DFT results

optB88-vdW//rev-vdW-DF2 gives the reaction AlH3(N(CH3)3)* → AlH3* + N(CH3)3* on Al-terminated Al3Ti(110) precovered with 7.1 CH3 per nm² (1.4 nm² of surface per periodic cell) (remark: the same calculation in rev-vdW-DF2 missed its lab check on clean surfaces' barriers; the layer has a lower arrangement that the search missed; the search may have missed a lower arrangement of the layer; the layer is metastable) a transition-state energy referenced to the vapor-phase reactant of -0.62 eV and an E_TS(covered) − E_TS(clean), both relative to the gas phase of 0.23 eV.
rev-vdW-DF2 gives the reaction CHC* → C2* + H* on Rh(100) (remark: not checked against measurements) a surface reaction energy ΔE, each adsorbate in its own cell of 0.84 eV.
PBE0-D3(BJ)//ωB97X-D3(BJ) predicts that the gas-phase ligand exchange HfI4 + GeH4 → HfHI3 + GeH3I (remark: not checked against measurements) has a Δ_rH(298 K) of 115.6 kJ/mol.
harmonic transition-state theory on RPBE//rev-vdW-DF2 gives the loss of one H atom from adsorbed NH3 to the Ru(0001) surface, leaving NH2* and H*, at a PF3 precoverage of 2.9 per nm² (1.02 nm² of surface per periodic cell) (remark: any barrier to entering the layer is left out) a log10(s_r) at 300 °C, with s_r the reactive sticking coefficient without blocking by the layer of -8.1.
optB86b-vdW on r²SCAN geometries predicts that vacancy-assisted Cu migration in ruthenium monosilicide (RuSi) (space group Pm-3m) (on the Ru sublattice, in a pair with one Ru vacancy) (remark: the same calculation in r2SCAN missed its lab check; an upper bound) has an activation energy of diffusion at a fixed vacancy concentration of 3.30 eV.
DFT (PBEsol) gives IrAl (CsCl prototype), Σ3 (111)[1-10] symmetric tilt grain boundary, Zn on Ir site (0.62 nm² per solute atom) (remark: not checked against measurements; the fracture surfaces are metastable) a Rice-Wang strengthening energy per solute atom (positive = strengthening, negative = embrittling), solute in its most stable site on either fracture surface of -1.73 eV.
rev-vdW-DF2//r²SCAN+rVV10 gives the reaction O(surface) + H2S(g) → S(surface) + H2O(g) on initially bare tetragonal SrTiO3(001), SrO-ended, after replacing 5.0 O per nm² by S (1.21 nm² cell) (remark: not checked against measurements) a mean reaction energy between zero coverage and this coverage of -0.66 eV and a mean differential reaction energy over the coverage step from 2.5 per nm² to this coverage of -0.32 eV.
DFT (PBEsol) predicts that the band of the skeletal bend at CH bonded to two C and Ir (mixed with the Ir-C stretch of CH bonded to two C and Ir; the 2nd highest in wavenumber of 4 such; one mode per cell) at the reacting site after the step RuCp2 → Ru(C5H5)* + C5H5* on pristine Ir(111) (cell covering 1.0 square nanometres) (remark: such values missed their lab check in r2SCAN+rVV10; the product may have lower forms) has a harmonic frequency ω of 634 cm^-1.
harmonic transition-state theory on r²SCAN+rVV10//rev-vdW-DF2 gives the reaction Si3H8* → SiH3SiHSiH3* + H* on Ni-terminated δ-Ni2Si(100) (axes b < a < c) precovered with 5.7 CO per nm² (1.05 nm² of surface per periodic cell) (remark: the same calculation in rev-vdW-DF2 missed its lab check on clean surfaces' barriers; the layer rearranges into a higher form than its reference, and a lower one may exist; it may split as it lands) a log10(k_f/s⁻¹) at 200 °C of 7.9, a log10(k_f/s⁻¹) at 300 °C of 8.8 and a log10(k_f/s⁻¹) at 400 °C of 9.4.
HSE06 on r²SCAN geometries predicts that a Ga atom (bonded to 4 O; 3.43 Å from the defect) at an O vacancy (charge 0; the missing O was bonded to 4 Zn; nearest metals Zn at 1.7 Å, Zn at 1.8 Å, Zn at 2.0 Å, Zn at 3.1 Å and Zn at 3.3 Å) in amorphous Ga-Zn mixed oxide with a molar Ga-to-Zn ratio of 1:2 (remark: such values missed their lab check; a learned potential made the glass) has a ⁷¹Ga quadrupole coupling constant (C_Q) of -13.5 MHz.
RPBE//rev-vdW-DF2 gives the reaction SiCl4* → SiCl3* + Cl* on Si-terminated Mo3Si(110) precovered with 3.7 N(CH3)2 per nm² (1.35 nm² of surface per periodic cell) (remark: the search may have missed a lower arrangement of the layer; DFT didn't follow the whole path) a transition-state energy referenced to the vapor-phase reactant of 2.76 eV.
rev-vdW-DF2 gives H2 on the Si-terminated PtSi(011) surface (axes b < a < c) with a precoverage of 15.8 Si per nm² (1.58 nm² of surface per periodic cell) (remark: the search may have missed a lower arrangement of the layer) a net charge of the adsorbed species by Bader analysis of -0.01 e, a work-function difference between the surface with and without the adsorbate of -0.01 eV and a maximum harmonic vibrational wavenumber of the adsorbate of 4258 cm^-1.
HSE06 on r²SCAN geometries predicts that a Ga atom (neighbours O at 1.85, 1.86, 1.92 and 2.00 Å; nearest metal In at 3.15 Å; 2.06 Å from the defect) at an O vacancy (charge +1; the missing O was bonded to 3 Ga; nearest metals Ga at 1.8 Å, Ga at 2.1 Å, Ga at 3.0 Å, Zn at 3.1 Å and Ga at 3.5 Å) in amorphous indium gallium zinc oxide with an atomic ratio of In:Ga:Zn = 1:4:1 (remark: not checked against measurements; a learned potential made the glass; this method's Ga and In couplings were 30 to 70% too small in two measured radicals; the isotropic part lacks core polarization; this form is never the stable one in HSE06) has a ⁶⁹Ga Fermi-contact hyperfine constant of 215 MHz, a ⁶⁹Ga hyperfine tensor eigenvalue closest to zero of 203 MHz, an intermediate-magnitude principal value of the ⁶⁹Ga hyperfine tensor of 206 MHz and a largest-magnitude principal component of the gallium-69 hyperfine interaction of 236 MHz.
B2GP-PLYP-D3(BJ)//ωB97X-D3(BJ) gives gaseous Te(NHMe)(NEtMe) (name: (ethylmethylamido)(methylamido)tellurium) (remark: not checked against measurements) a vertical ionisation energy (VIE) of 7.85 eV, an AEA of 0.34 eV and an E(neutral) − E(anion) at the anion's equilibrium geometry of 1.50 eV.
ωB97M-V/SMD//B3LYP-D4 predicts that OH⁻ attack on the Ge-Ge bond of Ge(OGeH3)(GeH3)2-GeH3 in aqueous solution (cluster model of native-oxide-covered germanium) (direct mechanism with no adduct intermediate, 3 additional explicit waters, etchant concentration 1 mol/L) (remark: this method missed its lab check; no saddle was found, so a constrained structure stands in for it) has an electronic energy of the first transition state relative to the separated reactants (Ge-O forms and Ge-Ge breaks) of 2.1 kJ/mol.
hybrid DFT (HSE06) predicts that Ga on Al's site next to Ge on Al's site in α-Al2O3 (space group R-3c) (charge 0, spin 1/2, about C3 symmetry, nucleus: Al with 6 O at 1.84 to 1.98 Å, 3.59 Å from the atom with the most spin, mean of 3 alike) (remark: this charge is never the stable one; the isotropic part lacks core polarization) has an a_iso(²⁷Al) of 6.64 MHz and a ²⁷Al dipolar hyperfine coupling b (A_∥ = a_iso + 2b) of 0.62 MHz.
optB88-vdW on rev-vdW-DF2 geometries predicts that an ordered monolayer of the thiol C7H8S (R-SH → RS* + ½ H2, R = benzyl) on clean silver (111) surface (packing density 3.97 molecules/nm², 2 per supercell) (remark: not checked against measurements; noisy by about 0.05 eV) has a surface work function prior to functionalisation of 4.81 eV.
ωB97M-V//r²SCAN+rVV10 gives the etch step (*O)SiF3 + HF(g) + NH3(g) → *OH + NH3(g) + SiF4(g) (HF breaking the last Si-O back bond, with NH3 as the proton's relay; once the site has reacted with 1 HF) on amorphous SiO2 with an OH coverage of 4.1 nm⁻² (initial first coordination shell of one Si: F at 1.56, 1.57, 1.57 Å and O at 1.59 Å, in-plane cell area 1.45 nm²) (remark: r2SCAN+rVV10 missed its lab check on barriers; a barrierless path may exist; a higher saddle may lie on the way; one patch of a glass that a learned potential made; one site of one small amorphous model; the product is barely a minimum; the saddle covers only a later part of the step; the saddle covers only part of the step; the surface is metastable, as it has a lower form) a reverse barrier from the adsorbed products of 0.04 eV.
DD-PBE0 on r²SCAN geometries predicts that an extra bismuth atom in porous organosilicate glass (SiCOH) with a 2:3 methyl-to-Si ratio (q = +1, midgap Fermi level, mean over the most stable site in each supercell) (remark: not checked against measurements; the glass is a bond-switching model) has an E_sol (ref. free Bi atom) of 0.32 eV.
r²SCAN+rVV10 gives a surface O atom (bonded to 3 Hf; 3.3 Å below the adsorbate-free surface's top heavy atom; one of 2 alike) beside intact adsorbed SiMe3(OMe) on fluorinated m-HfO2(-111) at a coverage of 18.3 F atoms nm⁻² (surface coverage 0.76 nm⁻²) (remark: the surface is metastable, as it has a lower form; a bond of the surface opens) a min. O-Hf bond distance of 2.05 Å and a longest O–Hf bond length of 2.12 Å.
DFT (r2SCAN) predicts that hafnium-doped In2O3 (Ia-3) containing 4.8×10²⁰ cm⁻³ of substitutional Hf_In (1.56% of that sublattice) (periodic supercell, dopant charge state q = 0, site next to 6 O, undoped r2SCAN cell parameters, site point group 2, SOC not included) (remark: not checked against measurements; another form is close in energy, and other methods may prefer it) has a penetration of the Fermi level into the rigid conduction band of the undoped host filled with as many electrons of 0.845 eV and a Fermi-level density of states N(E_F) for the same number of electrons in rigid host bands of 1.1e+21 per eV per cm³.
RPBE//rev-vdW-DF2 predicts that NbI5 on Si-terminated NbSi2(10-12) with 5.2 I atoms per nm² preadsorbed (1.53 nm² of surface per periodic cell) (remark: the same calculation in rev-vdW-DF2 missed its lab check on clean surfaces; it may split as it lands) has a binding energy to the surface (negative if bound) of 0.14 eV.
r²SCAN ΔSCF on r²SCAN+rVV10 geometries gives a surface Ge atom (bonded to 3 Ge, and to F of the adsorbate; 0.6 Å below the adsorbate-free surface's top heavy atom) beside reacted SF4 (split into F2S (on Ge) and 2 × F (on Ge)) on bare Ge(100) in the p(2×2) buckled-dimer reconstruction (surface coverage 0.78 nm⁻²) (remark: its lab check passed, but had no case like this; a 3p hole stands in for the 3d one; other products may be lower) a binding energy E_b of the germanium 3d5/2 level with respect to the vacuum level of the surface without adsorbates (calibrated to one measured line) of 34.56 eV, an E_B(Ge 3d5/2) − E_B(substrate Ge 3d5/2) of 0.77 eV, a Ge 3d5/2 XPS shift due to initial-state effects, measured from the substrate's own peak of 0.50 eV and a core-hole screening contribution to the Ge 3d5/2 BE shift relative to the substrate signal of 0.27 eV.
hybrid DFT (HSE06) predicts that Y–Gd co-doped polar o-phase ZrO2 (Pca2_1) with Y on 3.12% and Gd on 3.12% of cation sites, compensated by vacancies on 1.56% of O sites (fully relaxed, single Zr30YGdO63 SQS) (remark: not checked against measurements) has a lattice parameter a of 5.282 Å, a unit-cell parameter b of 5.074 Å and a cell length c of 5.113 Å.